Calculated properties

Co6NiPd intermetallic in Pm (Pm order with 67% unlike pairs) was studied in SevenNet-0 (machine-learned potential), where its ΔH_f equals 0.02 eV atom⁻¹.